1. AgSr2O2Cl in R-3m, no. 166: r2SCAN+rVV10 shear modulus 18 GPa, Young's modulus 50 GPa